Simulation summary

Calculations on the (114) face of Rh₂Ni₄Ac₃B₆C₃ (space group I4/mmm) (spin polarisation off) with r2SCAN yield a γ_surf of 1.3 J m⁻².
Calculations on the (11-2) face of BeW₄B₄ (space group C2/m) with r2SCAN yield a γ_surf of 2.4 J m⁻².